3C-gallium(III) phosphide, Zn-S pair (Zn_{Ga}–S_{P}), in the q = 0 charge state by r2SCAN (remark: such values missed their lab check, which had only other elements; one k-point can split like atoms by about 0.3 eV) → initial-state P 2p core-level shift (CLS) in binding energy vs. pristine bulk, mean over 3 atoms 2.9 Å from the defect centre -0.34 eV, initial-state Ga 2p core-level shift (CLS) in binding energy vs. pristine bulk, mean over 3 atoms 3.0 Å from the defect centre 0.47 eV, initial-state P 2p core-level shift (CLS) in binding energy vs. pristine bulk, mean over 2 atoms 4.0 Å from the defect centre 0.08 eV, initial-state Ga 2p core-level shift (CLS) in binding energy vs. pristine bulk, mean over 3 atoms 4.8 Å from the defect centre -0.11 eV, initial-state P 2p core-level shift (CLS) in binding energy vs. pristine bulk, mean over 3 atoms 4.9 Å from the defect centre 0.11 eV